Simulation summary

polar Pca2_1 ZrO2(001) slab between the Ti faces of two TiN(111) electrodes shorted together, 8 cation planes thick, rock-salt TiN strained to fit the film, abrupt single-domain model, polarization counted from cubic fluorite, with 1/2 F added for each outermost cation at its top interface, polarized away from the top interface
functional: r2SCAN+rVV10
remark: not checked against measurements; a band edge is near the Fermi level in r2SCAN+rVV10, so carriers may spill into the film
zero-field out-of-plane polarisation of the structure at the film centre, referenced to the cubic fluorite phase: 47.8 μC/cm²
electric displacement at the centre of the film: 46.4 μC/cm²

tetragonal BaTiO3(001) thin film (space group P4mm) with chromium (001) top and bottom electrodes shorted together, 16 cation planes thick, ending in TiO2 below and BaO above, bcc Cr strained to fit the film, abrupt single-domain model, polarized away from the top interface
functional: r2SCAN+rVV10
remark: not checked against measurements; carriers spilled into the film in r2SCAN+rVV10, so barriers and fields reflect a pinned band edge, not the interface
out-of-plane polarization of the mid-film structure, evaluated at zero field: 36.8 μC/cm²
electric displacement at the centre of the film: 37.6 μC/cm²